Computed values

Compound, Space group, Case, Functional, Remark, Computed band gap [eV]
K2OsO2Cl4, I4/mmm, "(101) surface, 5.4 Å film", DFT (LDA), "doubtful: the cells may differ in a second way, such as a distortion that only some of them made, so their differences needn't come from the stated change", 1.56
AgAu2Mg2, "P4/mbm, tetragonal", -, HISS, -, 0.00
AlAg, "P21/m, monoclinic", -, DFT-HSE06, -, 0.00
Zn5TiHf4, "P4/mmm, tetragonal", "(110) facet, 9.1 Å thick", DFT-HSE06, -, 0.00
Na2H6PtO6, "P-3, trigonal", -, HSE06+D3, -, 4.55
NbNaK2Se4, "I-42m, tetragonal", "(001) facet, 10.9 Å thick", DFT-HSE06, -, 2.25
AlSr, -, "(10-10)-oriented film, thickness: approx. 12 Å", DFT-HSE06, -, 0.00
Al2B2P3Sb, "R3m, rhombohedral", -, DFT-HSE06, -, 1.24